First-principles data

| Compound | Symmetry | Case | Theory | Remark | Result |
|---|---|---|---|---|---|
| CaCu5-type LaNi<sub>5</sub> | - | under an applied pressure of 8 GPa | r2SCAN | - | DOS near E<sub>F</sub> (about ±0.2 eV) 0.655 states/eV per atom; spin polarization P close to the Fermi level -53.73 %; maximum atom-resolved spin moment 0.404 Bohr magnetons |
| HfNb2N3 | P-3m1 | - | r2SCAN | - | DOS near E<sub>F</sub> (about ±0.2 eV) 0.417 states/eV per atom |
| YP | Fm-3m | - | PBE | - | DOS near E<sub>F</sub> (about ±0.2 eV) 0.109 states/eV per atom |
| orthorhombic Pt<sub>2</sub>InSb | Pmn2<sub>1</sub>, orthorhombic | fixed Pt<sub>2</sub>InAs cell | rev-vdW-DF2 | - | DOS near E<sub>F</sub> (about ±0.2 eV) 0.326 states/eV per atom |
| tetragonal CuO | P4<sub>2</sub>/mmc, tetragonal | - | rSCAN | - | DOS near E<sub>F</sub> (about ±0.2 eV) 0.534 states/eV per atom; average v<sub>F</sub> 3.096 10⁵ m/s |
| B20 NiSi | P2<sub>1</sub>3, cubic | (001) plane strained biaxially by +1.6%, remaining dimensions unchanged | PBE | - | DOS near E<sub>F</sub> (about ±0.2 eV) 0.356 states/eV per atom; energy difference ΔE with respect to the unstrained lattice 6.609 meV/atom; average in-plane stress (tensile positive) 5.565 GPa |
| body-centered cubic Ag | - | - | r2SCAN | - | DOS near E<sub>F</sub> (about ±0.2 eV) 0.271 states/eV per atom; average v<sub>F</sub> 14.41 10⁵ m/s; single-crystal elastic constant C11 95.31 GPa; single-crystal elastic constant C12 104.8 GPa; single-crystal elastic constant C44 56.86 GPa |
| AuCu3Ge4 | P2/m | +1.5% uniaxial strain along [100] | LDA | - | DOS near E<sub>F</sub> (about ±0.2 eV) 0.349 states/eV per atom |
| orthorhombic Mo<sub>2</sub>AlN<sub>3</sub> | Immm, orthorhombic | under an applied pressure of 8 GPa | LDA | - | DOS near E<sub>F</sub> (about ±0.2 eV) 0.284 states/eV per atom |
| orthorhombic ordered Sn<sub>0.5</sub>Ge<sub>0.5</sub> | Pmma, orthorhombic | under an applied pressure of 6 GPa | LDA | doubtful | DOS near E<sub>F</sub> (about ±0.2 eV) 0.064 states/eV per atom |
| hexagonal LuAuGe | P6<sub>3</sub>mc, hexagonal | +0.5% uniaxial deformation along [0001] | PBE | doubtful | DOS near E<sub>F</sub> (about ±0.2 eV) 0.149 states/eV per atom |
| SrMg | Pm-3m | at 4 GPa | LDA | - | DOS near E<sub>F</sub> (about ±0.2 eV) 0.662 states/eV per atom; average v<sub>F</sub> 5.191 10⁵ m/s |
| orthorhombic InGaAsBi | Pmm2, orthorhombic | under biaxial strain of -2.4% in the (100) plane | LDA | doubtful | DOS near E<sub>F</sub> (about ±0.2 eV) 0.089 states/eV per atom |
| rhombohedral InBAsSb | R3m, rhombohedral | under an applied pressure of 2 GPa | PBEsol | - | DOS near E<sub>F</sub> (about ±0.2 eV) 0.337 states/eV per atom; average v<sub>F</sub> 9.174 10⁵ m/s |
| trigonal TiSi<sub>2</sub>C<sub>2</sub>Sn | P3m1, trigonal | under an applied pressure of 4 GPa | PBEsol | - | DOS near E<sub>F</sub> (about ±0.2 eV) 0.428 states/eV per atom; maximum atom-resolved spin moment 0.184 Bohr magnetons |
| tetragonal VTiCN | P4/mmm, tetragonal | - | PBE | - | DOS near E<sub>F</sub> (about ±0.2 eV) 0.533 states/eV per atom; average v<sub>F</sub> 4.914 10⁵ m/s |
| ordered PdSe<sub>0.5</sub>Te<sub>0.5</sub> | - | 2D slab, fixed Ni<sub>2</sub>SeTe cell | AM05 | - | DOS near E<sub>F</sub> (about ±0.2 eV) 0.673 states/eV per atom |
| tetragonal Ti<sub>2</sub>CoCu | P4/mmm, tetragonal | (100) plane strained biaxially by +1%, remaining dimensions unchanged | PBEsol | - | DOS near E<sub>F</sub> (about ±0.2 eV) 1.280 states/eV per atom; average v<sub>F</sub> 2.354 10⁵ m/s; spin polarization P close to the Fermi level 0.89 %; energy difference ΔE with respect to the unstrained lattice 2.585 meV/atom; average in-plane stress (tensile positive) 3.245 GPa |
| hcp Hf | P63/mmc | - | r2SCAN | - | DOS near E<sub>F</sub> (about ±0.2 eV) 0.669 states/eV per atom |
| δ-TaN | Fm-3m, cubic | - | PBEsol | doubtful | DOS near E<sub>F</sub> (about ±0.2 eV) 0.369 states/eV per atom |
| monoclinic RuRh | C2, monoclinic | (010) plane strained biaxially by +1%, remaining dimensions unchanged | PBE | - | DOS near E<sub>F</sub> (about ±0.2 eV) 1.018 states/eV per atom |
| monoclinic WMo<sub>4</sub>As<sub>4</sub>P | Cm, monoclinic | under biaxial strain of +0.8% in the (001) plane | LDA | - | DOS near E<sub>F</sub> (about ±0.2 eV) 0.456 states/eV per atom; energy difference ΔE with respect to the unstrained lattice 2.767 meV/atom; average in-plane stress (tensile positive) 3.436 GPa |
| hexagonal ordered Si<sub>0.5</sub>Sn<sub>0.5</sub> | P6<sub>3</sub>/mmc, hexagonal | - | PBEsol | - | DOS near E<sub>F</sub> (about ±0.2 eV) 0.547 states/eV per atom; average v<sub>F</sub> 9.823 10⁵ m/s |
| ReSSe | - | 2D slab | PBEsol | - | DOS near E<sub>F</sub> (about ±0.2 eV) 0.529 states/eV per atom |
| TiCoSi | P-62m | - | r2SCAN | - | DOS near E<sub>F</sub> (about ±0.2 eV) 0.690 states/eV per atom |
| monoclinic Ru<sub>2</sub>Mo | C2/c, monoclinic | - | PBE | - | DOS near E<sub>F</sub> (about ±0.2 eV) 0.866 states/eV per atom; unscreened plasma energy averaged over polarisation directions 5.588 eV; bulk resistivity × MFP, directional mean 7.684 10⁻¹⁶ Ω m² |
| trigonal Pb<sub>3</sub>Si<sub>5</sub> | P3m1, trigonal | fixed Pb<sub>3</sub>Ge<sub>5</sub> cell | LDA | - | DOS near E<sub>F</sub> (about ±0.2 eV) 0.320 states/eV per atom |
| monoclinic MnNiSb<sub>2</sub>S<sub>6</sub> | C2, monoclinic | - | LDA | - | DOS near E<sub>F</sub> (about ±0.2 eV) 0.606 states/eV per atom; spin polarization P close to the Fermi level -6.86 %; maximum atom-resolved spin moment 2.060 Bohr magnetons |
| hexagonal ordered W<sub>0.8</sub>Mo<sub>0.2</sub>N | P-6m2, hexagonal | under biaxial strain of +2% in the (0001) plane | PBE | - | DOS near E<sub>F</sub> (about ±0.2 eV) 0.563 states/eV per atom; energy difference ΔE with respect to the unstrained lattice 16.53 meV/atom; average in-plane stress (tensile positive) 12.29 GPa |
| tetragonal TaMoN | P4/nmm, tetragonal | - | PBEsol | - | DOS near E<sub>F</sub> (about ±0.2 eV) 0.266 states/eV per atom |
| orthorhombic ordered BaSi<sub>1.5</sub>Ge<sub>0.5</sub> | Imm2, orthorhombic | uniaxially strained by +3% along [010], zero transverse strain | PBEsol | - | DOS near E<sub>F</sub> (about ±0.2 eV) 0.329 states/eV per atom; energy difference ΔE with respect to the unstrained lattice 5.145 meV/atom; axial stress under uniaxial loading (tensile positive) 2.189 GPa |
| B2 SrCd | - | - | r2SCAN | - | DOS near E<sub>F</sub> (about ±0.2 eV) 0.688 states/eV per atom; average v<sub>F</sub> 6.306 10⁵ m/s |